Relaxed structures from a DFT study of interstitial O near the interface of amorphous HfO2 on amorphous Al2O3

They can include metastable forms and reference structures, such as a clean host or a free molecule. Learned potentials proposed many of the starting structures, and made any amorphous part.

A periodic cell (Al52Hf40O159, charge -2), relaxed in r2SCAN:
251
Lattice="11 0 0 0 11 0 0 0 23.3476" pbc="T T T"
Al 3.301 7.193 0.009
O 0.756 4.552 0.138
Hf 0.039 6.591 0.247
Hf 1.198 9.532 0.319
Hf 4.702 2.339 0.444
O 2.427 0.199 0.514
O 9.677 3.115 0.499
O 3.753 5.484 0.512
O 7.102 7.306 0.63
Hf 8.18 1.868 0.808
Hf 4.501 10.015 0.972
O 10.011 8.239 1.148
Hf 8.048 8.999 1.09
O 1.738 7.638 1.16
O 4.416 7.851 1.32
O 8.59 0.008 1.466
O 7.471 5.008 1.571
O 0.992 1.967 1.663
Hf 5.347 5.857 1.847
O 6.287 9.862 1.834
O 4.388 1.176 2.003
O 5.059 3.79 1.95
O 10.18 5.651 1.997
Hf 0.07 3.797 2.136
O 0.834 9.911 2.315
O 7.024 1.778 2.571
O 3.395 9.943 2.636
Hf 2.338 0.75 2.748
O 1.633 4.451 3.036
Hf 2.862 8.004 3.086
Hf 10.616 8.425 3.147
O 8.407 9.066 3.175
Hf 8.421 5.272 3.311
O 3.871 6.283 3.303
Hf 7.33 10.926 3.418
O 9.528 3.474 3.481
O 6.581 6.472 3.486
Hf 5.28 2.631 3.647
O 1.111 7.254 3.693
O 3.462 1.85 4.117
O 9.378 6.972 4.146
O 7.084 3.977 4.318
O 8.963 0.589 4.436
O 1.249 0.851 4.428
O 4.511 4.228 4.605
Hf 2.612 5.123 4.623
Hf 7.433 7.936 4.739
O 6.398 9.757 4.818
Hf 8.38 2.525 5.027
O 3.178 8.515 4.967
O 10.703 9.203 4.973
O 6.458 1.526 5.059
Hf 10.736 0.148 5.476
O 1.903 3.463 5.53
Hf 5.688 5.542 5.668
O 7.709 6.049 5.777
O 4.198 0.212 5.944
O 5.729 7.578 5.861
O 9.997 5.018 6.03
O 1.269 6.001 6.018
Hf 10.468 7.117 6.033
Hf 2.647 1.58 6.104
Hf 4.566 9.228 6.129
O 10.255 2.108 6.168
O 8.576 8.53 6.249
O 3.778 5.891 6.415
O 1.374 10.992 6.8
O 8.043 3.155 6.88
O 4.316 2.789 6.962
Hf 0.594 4.054 6.952
Hf 5.588 1.175 7.194
O 0.859 8.17 7.256
O 7.655 0.802 7.438
O 9.834 10.628 7.381
O 6.219 4.941 7.528
Hf 8.393 5.071 7.464
Hf 7.862 9.812 7.542
Hf 2.474 6.915 7.639
O 5.826 10.08 7.718
O 1.584 2.384 7.785
O 9.637 6.808 7.83
O 3.652 8.631 7.907
Hf 9.321 1.804 8.099
O 1.682 5.103 8.302
Hf 0.566 9.88 8.289
O 3.741 0.651 8.395
O 10.066 3.806 8.379
Hf 4.844 3.943 8.656
O 5.812 2.228 8.965
O 4.127 5.84 9.344
O 8.286 9.156 9.306
O 10.925 0.819 9.353
Hf 2.187 1.494 9.501
O 8.282 5.474 9.495
Hf 4.273 10.005 9.576
O 1.933 7.135 9.74
O 2.026 10.233 9.663
O 8.521 2.371 9.788
O 3.181 3.333 9.827
Hf 9.329 7.287 9.833
O 10.827 8.767 9.892
O 5.757 8.474 10.088
Hf 2.178 5.137 10.265
O 5.983 10.972 10.406
Hf 9.461 4.004 10.48
O 0.636 3.941 10.641
O 5.678 3.967 10.761
O 3.689 0.849 10.943
Hf 4.664 7.022 10.886
Hf 5.512 1.879 11.036
O 10.434 6.153 11.024
O 3.515 8.746 11.144
Hf 7.29 9.602 11.11
Hf 1.467 8.602 11.175
Hf 10.456 0.558 11.344
O 1.367 1.578 11.476
O 8.305 7.804 11.459
O 8.552 0.069 11.741
O 10.014 2.488 11.89
O 3.187 5.949 11.959
O 8.302 4.493 12.085
Al 6.552 4.641 12.103
O 6.17 6.398 12.084
O 0.415 10.04 12.213
Al 0.645 3.178 12.25
O 6.891 2.005 12.512
Al 2.872 1.449 12.562
Al 10.679 6.277 12.78
O 1.153 7.336 12.789
O 4.452 2.246 12.863
Al 7.503 7.296 13.022
O 6.926 9.024 13.037
Al 8.454 1.412 13.248
O 0.328 4.708 13.218
O 1.951 2.902 13.421
O 2.464 10.913 13.418
O 9.05 6.389 13.613
Al 2.791 6.63 13.621
O 10.182 0.767 13.652
O 5.235 10.885 13.66
O 6.618 4.414 13.89
Al 5.773 1.579 13.954
Al 8.434 4.546 14.014
O 3.643 8.219 14.005
Al 0.681 10.714 14.008
O 8.937 2.865 14.249
Al 3.808 10.056 14.258
O 4.399 5.811 14.454
Al 6.691 9.989 14.53
O 7.387 0.646 14.561
Al 1.49 4.115 14.722
O 6.773 7.141 14.754
O 1.965 5.862 15.05
O 0.261 9.381 15.009
Al 10.387 2.09 15.061
Al 5.351 4.476 15.108
Al 4.966 7.472 15.055
O 0.933 1.121 15.248
O 5.322 2.638 15.448
O 8.176 9.252 15.546
O 10.955 3.753 15.586
O 5.332 9.304 15.592
O 3.48 0.044 15.741
O 8.493 5.106 15.827
Al 8.179 7.426 15.876
Al 2.419 1.433 16.04
O 2.575 3.284 15.969
O 9.934 7.106 16.254
O 9.585 1.206 16.354
Al 0.091 8.459 16.427
Al 9.073 10.475 16.439
Al 10.274 5.211 16.49
O 4.221 7.23 16.691
O 5.838 4.891 16.844
Al 2.377 6.305 16.805
Al 4.431 10.282 17.055
Al 5.563 2.305 17.21
O 1.631 7.929 17.166
Al 7.597 4.694 17.305
O 7.267 2.883 17.443
O 0.795 5.551 17.357
O 7.307 7.243 17.462
O 10.325 9.752 17.499
Al 8.544 1.719 17.628
O 7.986 0.049 17.742
O 5.456 0.631 17.656
O 2.634 1.621 17.758
Al 2.592 3.445 17.774
Al 5.547 7.628 17.795
O 9.677 4.457 18.032
O 3.215 5.184 17.973
O 2.915 10.124 18.127
O 5.386 9.283 18.23
O 4.486 3.168 18.438
Al 4.945 4.974 18.454
Al 2.103 8.704 18.659
Al 6.688 10.394 18.719
O 1.215 3.547 18.947
Al 0.224 5.04 19.011
O 7.615 5.194 19.035
Al 10.672 10.422 19.14
Al 2.709 0.544 19.22
O 9.19 2.124 19.18
O 5.319 6.585 19.17
Al 7.955 7.089 19.246
O 0.864 0.671 19.469
O 7.575 8.977 19.497
Al 8.84 3.936 19.603
O 9.649 7.049 19.558
O 0.654 9.046 19.624
O 3.036 7.969 19.935
O 1.08 6.306 19.967
O 6.707 0.503 20.189
Al 1.005 2.312 20.186
O 2.756 2.001 20.316
O 5.365 4.466 20.297
Al 3.977 3.24 20.39
Al 10.983 7.632 20.448
O 9.479 10.826 20.367
Al 8.289 1.338 20.548
O 3.799 10.675 20.51
O 10.297 4.293 20.569
Al 2.671 6.35 20.756
O 7.851 3.115 20.869
Al 5.717 6.136 20.976
O 7.233 7.056 20.994
O 2.973 4.57 21.106
Al 3.987 8.922 21.125
Al 7.232 8.799 21.201
Al 5.272 0.362 21.291
O 5.055 2.296 21.456
O 5.646 9.424 21.602
Al 6.387 3.542 21.651
O 4.311 7.009 21.7
O 0.488 2.442 21.898
Al 9.564 10.656 22.109
O 0.089 8.162 22.172
O 8.526 1.061 22.31
Al 10.386 3.909 22.348
O 6.39 5.155 22.418
O 1.934 6.389 22.414
O 8.385 9.362 22.433
O 9.436 5.597 22.722
O 3.114 9.002 22.767
Al 2.505 4.605 22.883
O 0.093 10.996 22.873
O 5.174 0.442 23.061
O 2.83 2.845 23.232
Al 1.358 1.586 23.27
O 6.638 2.766 23.296
Al 7.771 5.791 23.329

A periodic cell (Al52Hf40O159, charge +1, net moment 1 μB), relaxed in r2SCAN:
251
Lattice="11 0 0 0 11 0 0 0 23.3476" pbc="T T T"
O 0.755 4.517 0.143
Hf 0.053 6.558 0.229
Hf 1.189 9.497 0.327
Hf 4.682 2.311 0.435
O 2.417 0.165 0.548
O 9.678 3.081 0.502
O 3.76 5.453 0.51
O 7.121 7.253 0.656
Hf 8.169 1.855 0.805
Hf 4.509 9.996 0.955
O 10.058 8.238 1.142
Hf 8.066 8.947 1.065
O 1.753 7.605 1.155
O 4.418 7.833 1.309
O 8.602 10.994 1.486
O 7.485 4.958 1.578
O 0.984 1.931 1.683
Hf 5.357 5.827 1.829
O 6.32 9.843 1.767
O 4.4 1.17 2.015
O 5.063 3.769 1.962
O 10.19 5.645 2.016
Hf 0.07 3.765 2.135
O 0.896 9.842 2.361
O 7.068 1.771 2.637
O 3.458 9.933 2.667
Hf 2.342 0.712 2.756
O 1.653 4.389 3.03
Hf 2.884 7.997 3.05
Hf 10.658 8.326 3.136
O 8.44 9.021 3.157
Hf 8.438 5.255 3.305
O 3.901 6.279 3.305
Hf 7.396 10.886 3.345
O 9.544 3.471 3.528
O 6.602 6.44 3.503
Hf 5.274 2.622 3.649
O 1.17 7.165 3.674
O 3.459 1.834 4.137
O 9.406 6.952 4.194
O 7.096 3.979 4.363
O 8.955 0.555 4.51
O 1.252 0.83 4.463
O 4.504 4.219 4.605
Hf 2.598 5.147 4.572
Hf 7.447 7.929 4.725
O 6.324 9.734 4.672
O 3.172 8.476 4.976
O 10.756 9.146 4.976
Hf 8.382 2.513 5.054
O 6.44 1.574 5.176
Hf 10.75 0.088 5.492
O 1.891 3.508 5.571
Hf 5.72 5.539 5.627
O 7.735 6.069 5.807
O 5.728 7.569 5.835
O 4.176 0.255 6.036
O 1.296 6.055 6.011
Hf 4.63 9.275 5.966
Hf 2.622 1.619 6.092
O 10.028 5.071 6.15
Hf 10.478 7.178 6.083
O 10.289 2.082 6.21
O 8.553 8.634 6.224
O 3.799 5.834 6.448
O 1.42 0.006 6.853
O 8.095 3.159 6.933
O 4.325 2.814 7.007
Hf 0.612 4.108 6.999
Hf 5.644 1.221 7.157
O 0.867 8.215 7.309
O 7.72 0.798 7.54
Hf 8.396 5.098 7.504
Hf 2.529 6.948 7.544
O 9.917 10.626 7.455
O 6.244 5.02 7.551
Hf 7.929 9.815 7.632
O 5.875 10.073 7.647
O 1.602 2.425 7.846
O 3.675 8.679 7.814
O 9.553 6.924 7.869
Hf 9.418 1.788 8.097
O 1.477 5.352 8.377
Hf 0.68 9.942 8.37
O 10.068 3.786 8.451
O 3.843 0.735 8.58
Hf 4.845 4.02 8.61
O 5.991 2.369 8.89
O 3.997 5.992 9.301
O 0.026 0.818 9.442
O 8.473 9.232 9.419
Hf 4.313 9.89 9.361
Hf 2.237 1.651 9.6
O 8.377 5.458 9.576
O 3.161 3.543 9.707
O 2.15 10.343 9.792
Hf 9.424 7.277 9.875
O 1.96 7.401 9.855
O 8.835 2.159 10.029
O 5.875 8.404 10.01
O 0.045 8.605 9.968
Hf 2.109 5.223 10.271
O 5.942 10.903 10.306
Hf 9.586 4.021 10.547
O 0.796 3.733 10.579
Hf 5.755 1.846 10.835
O 5.627 3.972 10.786
Hf 4.705 7.043 10.89
O 10.576 5.998 10.995
O 3.855 1.412 11.104
O 3.652 8.79 11.115
Hf 7.284 9.577 11.091
Hf 10.173 0.844 11.345
Hf 1.542 8.905 11.425
O 8.42 7.835 11.52
O 1.45 1.477 11.707
O 8.227 0.283 11.793
O 3.173 6.012 11.916
O 10.221 2.675 12.149
O 8.273 4.372 12.087
Al 6.535 4.633 12.119
O 6.224 6.403 12.066
O 0.018 10.15 12.115
Al 0.922 3.147 12.264
Al 2.98 0.853 12.546
O 6.469 2.096 12.724
Al 10.746 6.264 12.764
O 1.109 7.444 12.82
Al 7.537 7.281 13.005
O 6.863 9.039 13.009
O 0.654 4.777 13.115
O 2.199 10.301 13.19
O 4.547 0.205 13.333
Al 8.104 1.315 13.4
O 2.342 3.308 13.442
O 9.094 6.292 13.567
Al 2.76 6.58 13.596
O 9.808 0.702 13.706
O 3.145 2.148 13.816
O 6.586 4.514 13.91
O 3.646 8.108 13.927
Al 0.367 10.702 13.899
Al 8.382 4.518 14.04
Al 5.544 1.44 14.133
Al 3.711 9.889 14.239
O 8.646 2.785 14.331
O 4.349 5.748 14.445
O 6.998 0.446 14.556
O 6.772 7.232 14.739
Al 6.834 9.679 14.671
O 0.895 1.286 14.8
Al 1.427 4.294 14.799
Al 10.24 2.121 14.934
Al 4.93 7.403 15.011
Al 5.34 4.48 15.142
O 1.92 5.996 15.086
O 10.875 9.645 15.216
O 5.21 9.385 15.348
O 5.223 2.648 15.444
O 10.773 3.868 15.364
O 8.238 9.16 15.61
O 3.291 10.963 15.625
Al 2.385 1.532 15.778
O 8.416 5.207 15.829
Al 8.196 7.297 15.917
O 2.39 3.387 15.987
O 9.969 7.088 16.223
O 9.7 1.206 16.345
Al 9.315 10.412 16.37
Al 10.227 5.232 16.486
Al 0.065 8.452 16.508
O 4.255 7.239 16.656
Al 2.349 6.309 16.846
O 5.825 4.852 16.864
Al 4.353 10.323 16.984
Al 5.55 2.332 17.222
O 1.627 7.943 17.171
Al 7.602 4.668 17.34
O 0.76 5.519 17.336
O 7.277 2.848 17.375
O 5.414 0.645 17.532
O 7.31 7.17 17.474
O 2.594 1.592 17.572
Al 8.559 1.665 17.579
O 10.334 9.672 17.634
O 8.021 10.995 17.6
Al 2.547 3.41 17.774
Al 5.561 7.601 17.8
O 9.616 4.423 17.98
O 3.195 5.18 17.974
O 5.443 9.297 18.017
O 2.917 10.106 18.09
O 4.453 3.156 18.425
Al 4.919 4.965 18.472
Al 6.738 10.361 18.621
Al 2.108 8.708 18.686
O 1.163 3.523 18.919
Al 0.193 5.029 19.014
Al 2.695 0.561 19.118
O 7.605 5.152 19.069
O 9.148 2.085 19.155
O 5.313 6.579 19.173
Al 10.69 10.396 19.215
Al 7.964 7.047 19.262
O 0.866 0.669 19.433
O 9.675 7 19.519
O 7.554 8.941 19.459
Al 8.823 3.882 19.604
O 0.694 9.036 19.698
O 1.093 6.283 19.947
O 3.065 7.94 19.912
O 6.695 0.473 20.107
O 2.758 2.006 20.206
Al 0.997 2.297 20.175
O 5.356 4.454 20.29
Al 3.977 3.226 20.381
Al 10.99 7.596 20.449
O 9.469 10.812 20.393
Al 8.264 1.303 20.537
O 10.285 4.263 20.549
O 3.783 10.664 20.456
Al 2.68 6.324 20.748
O 7.849 3.076 20.883
Al 5.722 6.122 20.984
O 7.239 7.047 20.995
O 2.965 4.54 21.101
Al 3.968 8.923 21.116
Al 5.257 0.343 21.243
Al 7.22 8.796 21.172
O 5.053 2.273 21.432
O 5.634 9.417 21.573
Al 6.382 3.517 21.65
O 4.309 6.985 21.701
O 0.486 2.409 21.89
Al 9.547 10.646 22.134
O 0.079 8.114 22.172
O 8.478 1.028 22.318
Al 10.384 3.877 22.339
O 6.397 5.132 22.416
O 1.934 6.356 22.408
O 8.378 9.332 22.422
O 9.445 5.556 22.722
O 3.101 8.985 22.757
Al 2.503 4.574 22.879
O 0.081 10.973 22.898
O 5.128 0.425 23.027
O 2.813 2.807 23.221
Al 1.339 1.551 23.283
O 6.617 2.743 23.307
Al 7.784 5.742 23.332
Al 3.308 7.167 23.341

A periodic cell (Al52Hf40O159, charge -1, net moment 1 μB), relaxed in r2SCAN:
251
Lattice="11 0 0 0 11 0 0 0 23.3476" pbc="T T T"
Al 7.787 5.755 0.001
Al 3.313 7.18 0.011
O 0.764 4.536 0.148
Hf 0.051 6.573 0.257
Hf 1.198 9.52 0.328
Hf 4.705 2.321 0.439
O 2.426 0.187 0.519
O 9.681 3.095 0.506
O 3.763 5.471 0.518
O 7.116 7.274 0.64
Hf 8.175 1.86 0.808
Hf 4.512 10.01 0.968
Hf 8.058 8.97 1.086
O 1.748 7.625 1.161
O 10.033 8.232 1.156
O 4.425 7.843 1.322
O 8.598 10.997 1.46
O 7.481 4.987 1.596
O 1 1.959 1.675
Hf 5.358 5.841 1.848
O 6.306 9.85 1.809
O 4.401 1.166 2.004
O 5.064 3.775 1.951
O 10.184 5.645 2.011
Hf 0.071 3.785 2.152
O 0.861 9.891 2.331
O 7.044 1.772 2.59
O 3.42 9.941 2.641
Hf 2.345 0.738 2.756
O 1.638 4.437 3.044
Hf 2.884 8.002 3.072
Hf 10.644 8.387 3.151
O 8.427 9.058 3.171
Hf 8.43 5.271 3.347
O 3.891 6.283 3.312
Hf 7.356 10.912 3.394
O 9.537 3.481 3.524
O 6.581 6.468 3.492
Hf 5.279 2.631 3.651
O 1.149 7.221 3.692
O 3.468 1.84 4.129
O 9.411 6.978 4.164
O 7.075 3.962 4.332
O 1.251 0.851 4.435
O 8.966 0.57 4.468
O 4.501 4.23 4.596
Hf 2.603 5.147 4.62
Hf 7.452 7.941 4.732
O 6.351 9.746 4.745
Hf 8.379 2.509 5.044
O 3.2 8.511 4.958
O 10.746 9.176 4.987
O 6.455 1.525 5.094
Hf 10.76 0.124 5.489
O 1.888 3.496 5.551
Hf 5.708 5.553 5.616
O 7.745 6.036 5.718
O 5.754 7.577 5.869
O 4.168 0.227 6.015
O 1.306 6.035 6.041
Hf 2.64 1.62 6.115
O 10.032 5.066 6.09
Hf 10.511 7.164 6.072
Hf 4.606 9.251 6.063
O 10.278 2.095 6.181
O 8.564 8.585 6.233
O 3.804 5.859 6.455
O 1.394 0.013 6.828
O 4.326 2.789 6.942
O 8.071 3.162 6.898
Hf 0.606 4.095 6.994
Hf 5.616 1.206 7.164
O 0.901 8.186 7.299
O 9.873 10.62 7.408
O 7.701 0.812 7.46
O 6.271 4.999 7.486
Hf 8.415 5.1 7.471
Hf 7.896 9.824 7.581
Hf 2.529 6.925 7.675
O 5.855 10.101 7.694
O 1.597 2.431 7.819
O 9.595 6.898 7.847
O 3.677 8.673 7.877
Hf 9.383 1.795 8.081
Hf 0.613 9.902 8.343
O 10.028 3.802 8.409
O 1.546 5.237 8.372
O 3.78 0.733 8.546
Hf 4.877 4.049 8.598
O 5.909 2.289 8.887
O 10.989 0.815 9.342
O 4.07 5.902 9.265
O 8.339 9.222 9.368
O 8.339 5.482 9.51
Hf 4.263 9.955 9.472
Hf 2.16 1.591 9.582
O 2.074 10.295 9.73
O 3.229 3.428 9.775
O 2.084 7.241 9.891
Hf 9.363 7.309 9.869
O 10.919 8.684 9.901
O 8.831 2.147 9.979
O 5.764 8.46 10.027
Hf 2.163 5.184 10.289
O 5.852 10.997 10.432
Hf 9.474 4.038 10.547
O 5.772 4.094 10.523
O 0.728 3.795 10.557
Hf 5.433 1.992 10.85
Hf 4.569 7.082 10.854
O 10.445 6.037 11.027
O 3.616 1.209 11.121
Hf 7.212 9.624 11.086
O 3.584 8.873 11.199
Hf 10.207 0.804 11.269
Hf 1.479 8.82 11.307
O 8.29 7.834 11.489
O 1.244 1.44 11.578
O 8.333 0.167 11.806
O 3.189 5.937 11.982
O 10.11 2.662 12.101
O 8.145 4.411 12.058
O 6.063 6.402 12.075
O 0.005 10.091 12.108
Al 0.821 3.154 12.217
Al 6.327 4.577 12.159
O 6.712 1.976 12.456
Al 2.739 1.17 12.686
O 4.987 3.136 12.736
Al 10.726 6.256 12.773
O 1.107 7.421 12.822
Al 7.42 7.268 12.97
O 6.764 9.071 13.002
O 0.602 4.745 13.107
Al 8.204 1.317 13.34
O 2.211 2.88 13.334
O 2.135 10.467 13.256
O 4.294 0.625 13.556
O 9.066 6.319 13.567
Al 2.754 6.612 13.611
O 9.865 0.715 13.725
Al 0.367 10.658 13.884
Al 5.576 1.749 13.972
Al 8.389 4.543 13.977
O 6.64 4.613 13.975
O 3.562 8.201 13.981
Al 3.626 10.043 14.243
O 8.681 2.81 14.311
O 6.963 0.567 14.461
O 4.368 5.845 14.469
Al 6.811 9.805 14.628
Al 1.529 4.093 14.66
O 6.75 7.268 14.743
O 0.89 1.2 14.922
Al 10.259 2.115 14.948
Al 4.909 7.516 14.996
Al 5.359 4.571 15.145
O 1.95 5.85 15.053
O 10.839 9.629 15.223
O 5.189 9.501 15.311
O 10.87 3.803 15.384
O 5.235 2.753 15.452
O 8.206 9.219 15.573
O 8.472 5.194 15.827
O 3.162 10.886 15.761
Al 8.206 7.322 15.864
Al 2.24 1.383 16.021
O 2.447 3.228 15.968
O 9.978 7.095 16.214
O 9.683 1.211 16.352
Al 10.271 5.197 16.447
Al 9.323 10.416 16.351
Al 0.063 8.454 16.513
O 4.269 7.314 16.654
Al 2.337 6.285 16.788
O 5.854 4.915 16.882
Al 4.355 10.311 17.002
O 1.637 7.937 17.15
Al 5.548 2.341 17.187
Al 7.625 4.684 17.319
O 0.772 5.527 17.341
O 7.274 2.863 17.386
O 5.389 0.663 17.533
O 7.35 7.198 17.459
Al 8.545 1.667 17.577
O 10.341 9.691 17.64
O 8.016 10.998 17.599
O 2.542 1.577 17.733
Al 2.574 3.412 17.763
Al 5.595 7.601 17.779
O 3.218 5.179 17.904
O 9.659 4.409 17.98
O 5.472 9.3 18.017
O 2.942 10.096 18.178
O 4.446 3.162 18.42
Al 4.929 4.975 18.457
Al 6.757 10.357 18.628
Al 2.119 8.679 18.681
O 1.211 3.547 18.944
Al 0.206 5.036 19.007
O 9.161 2.077 19.147
O 7.641 5.166 19.052
Al 2.701 0.529 19.235
O 5.322 6.589 19.163
Al 7.99 7.053 19.244
Al 10.695 10.393 19.232
O 0.865 0.658 19.524
O 9.696 7.001 19.526
O 7.582 8.947 19.463
Al 8.844 3.882 19.586
O 0.701 9.022 19.691
O 3.071 7.938 19.932
O 1.108 6.283 19.955
O 6.705 0.474 20.107
Al 1.013 2.317 20.197
O 2.765 2 20.296
O 5.37 4.459 20.277
Al 3.988 3.228 20.387
O 9.464 10.802 20.4
Al 8.275 1.306 20.531
Al 0.004 7.593 20.464
O 3.798 10.664 20.52
O 10.298 4.259 20.551
Al 2.691 6.332 20.766
O 7.856 3.082 20.859
Al 5.738 6.128 20.974
O 7.256 7.047 20.977
O 2.988 4.554 21.11
Al 3.991 8.911 21.134
Al 7.246 8.79 21.175
Al 5.289 0.342 21.263
O 5.077 2.277 21.431
Al 6.401 3.526 21.644
O 5.66 9.414 21.57
O 4.331 6.993 21.71
O 0.494 2.434 21.908
Al 9.542 10.654 22.146
O 0.084 8.123 22.182
O 8.482 1.044 22.308
Al 10.389 3.896 22.351
O 6.417 5.141 22.403
O 1.945 6.373 22.416
O 8.382 9.337 22.433
O 9.448 5.568 22.724
O 3.12 8.989 22.769
Al 2.513 4.59 22.89
O 0.081 10.982 22.891
O 5.178 0.429 23.042
O 2.837 2.829 23.228
Al 1.36 1.578 23.282
O 6.635 2.764 23.298
